Calculated properties

## ScZr2HgN (P4/mmm)
rev-vdW-DF2 results
density of states within about 0.2 eV of the Fermi level: 0.591 states/eV per atom

## Mg2Pd2Sc (No. 12), +0.8% [001] uniaxial strain
MS-B86bl results
density of states within about 0.2 eV of the Fermi level: 0.490 states/eV per atom
energy relative to the unstrained cell: 0.089 meV/atom
uniaxial stress, positive in tension: 0.162 GPa

## D019 Mg3Y (No. 194)
DFT (r2SCAN) results
density of states within about 0.2 eV of the Fermi level: 0.755 states/eV per atom
shear modulus (Hill average): 21.26 GPa
Young's modulus (Hill average): 54.79 GPa
elastic constant C11: 69.87 GPa
elastic constant C12: 38.62 GPa
elastic constant C13: 20.15 GPa

## V5Pt3 (P-4m2)
LAK results
density of states within about 0.2 eV of the Fermi level: 1.366 states/eV per atom

## MoPd4 (I4/m), +3% biaxial strain in the (001) plane
SCAN results
density of states within about 0.2 eV of the Fermi level: 0.746 states/eV per atom

## MoNbTa (No. 74), in the unit cell of ZrNbMo
WC results
density of states within about 0.2 eV of the Fermi level: 0.500 states/eV per atom

## CoMn2Zn (No. 99)
rev-vdW-DF2 results
density of states within about 0.2 eV of the Fermi level: 1.049 states/eV per atom
mean Fermi velocity: 1.640 10⁵ m/s
spin polarisation near the Fermi level: 14.81 %
largest spin moment on one atom: 3.227 μB

## PSTi (No. 71)
MS0 results
density of states within about 0.2 eV of the Fermi level: 0.163 states/eV per atom

## MoNi3 (No. 194)
r2SCAN+rVV10 results
density of states within about 0.2 eV of the Fermi level: 0.965 states/eV per atom

## IrRuSe6Sr (No. 149)
BLYP results
remark: doubtful: it relaxed to a cell whose proportions differ from the given one's by over 8%
density of states within about 0.2 eV of the Fermi level: 0.767 states/eV per atom

## CFe2Si2Y2 (No. 12), pressure: 4.5 GPa
DFT (LDA) results
density of states within about 0.2 eV of the Fermi level: 0.459 states/eV per atom

## Co3Ga2Ge (Cmmm), +3.6% shear strain between [100] and [001]
hybrid DFT (HSE06) results
density of states within about 0.2 eV of the Fermi level: 0.279 states/eV per atom
spin polarisation near the Fermi level: -5.37 %
largest spin moment on one atom: 1.034 μB
energy relative to the unstrained cell: 3.842 meV/atom
shear stress: 2.751 GPa

## In3AlAs3Bi (R3m)
rVV10 results
density of states within about 0.2 eV of the Fermi level: 0.102 states/eV per atom

## CaRhNiSi2 (I-4m2), -1.2% uniaxial strain along [110]
HSEsol results
density of states within about 0.2 eV of the Fermi level: 0.386 states/eV per atom
energy relative to the unstrained cell: 1.016 meV/atom
uniaxial stress, positive in tension: -1.656 GPa

## As4MoTaW2 (No. 25), in the unit cell of TaW2MoP4
HISS results
density of states within about 0.2 eV of the Fermi level: 0.361 states/eV per atom

## MoV6 (No. 148), -3% isotropic strain within the (0001) plane
DFT (r2SCAN) results
density of states within about 0.2 eV of the Fermi level: 1.312 states/eV per atom

## Rh7W (No. 225)
WC results
density of states within about 0.2 eV of the Fermi level: 0.933 states/eV per atom

## Co2NbRu (No. 123), +3% shear deformation between [001] and [110]
DFT-PBEsol results
density of states within about 0.2 eV of the Fermi level: 1.031 states/eV per atom
mean Fermi velocity: 3.317 10⁵ m/s
energy relative to the unstrained cell: 6.359 meV/atom
shear stress: 5.493 GPa

## MgPdRhY (No. 216), in the unit cell of MgYPdAu
WC results
remark: doubtful: the average over energy may be far from the value at the Fermi level itself, and can even change the other way
density of states within about 0.2 eV of the Fermi level: 0.492 states/eV per atom

## ordered Ti0.25Hf0.25Zr0.5 (No. 65)
BLYP results
density of states within about 0.2 eV of the Fermi level: 1.540 states/eV per atom
mean Fermi velocity: 4.143 10⁵ m/s

## ScTi2B6 (P6/mmm)
LAK results
density of states within about 0.2 eV of the Fermi level: 0.179 states/eV per atom

## RhSi2V5 (No. 115), in the unit cell of V5RhGa2
DFT-PBEsol results
density of states within about 0.2 eV of the Fermi level: 0.726 states/eV per atom

## Ti2Ta2N3 (I4/mmm)
HSEsol results
density of states within about 0.2 eV of the Fermi level: 0.376 states/eV per atom

## AgCa2 (No. 139)
WC results
density of states within about 0.2 eV of the Fermi level: 0.885 states/eV per atom
mean Fermi velocity: 4.274 10⁵ m/s

## AgTiZr (No. 107)
DFT (LDA) results
density of states within about 0.2 eV of the Fermi level: 0.787 states/eV per atom
mean Fermi velocity: 3.164 10⁵ m/s

## Cu2Ga2Zr (No. 139)
DFT-PBEsol results
density of states within about 0.2 eV of the Fermi level: 0.435 states/eV per atom
shear modulus (Hill average): 47.62 GPa
Young's modulus (Hill average): 127.8 GPa
elastic constant C11: 166.3 GPa
elastic constant C12: 113.4 GPa
elastic constant C13: 116.2 GPa

## NbNi4 (I4/m)
DFT-PBEsol results
density of states within about 0.2 eV of the Fermi level: 1.177 states/eV per atom
shear modulus (Hill average): 81.65 GPa
Young's modulus (Hill average): 219.2 GPa
elastic constant C11: 318.9 GPa
elastic constant C12: 175.3 GPa
elastic constant C13: 197.6 GPa

## ordered Al0.5In0.375Ga0.125 (No. 123)
DFT (r2SCAN) results
density of states within about 0.2 eV of the Fermi level: 0.416 states/eV per atom

## AgMo3 (No. 223)
DFT-PBEsol results
density of states within about 0.2 eV of the Fermi level: 0.722 states/eV per atom

## AlGa2N2P (No. 156)
HSEsol results
density of states within about 0.2 eV of the Fermi level: 0.044 states/eV per atom

## Al2Cu2Ti (No. 139)
rev-vdW-DF2 results
density of states within about 0.2 eV of the Fermi level: 0.435 states/eV per atom
spin polarisation near the Fermi level: 11.99 %
largest spin moment on one atom: 0.614 μB

## NbPdZn2 (No. 123)
WC results
density of states within about 0.2 eV of the Fermi level: 0.434 states/eV per atom
mean Fermi velocity: 5.130 10⁵ m/s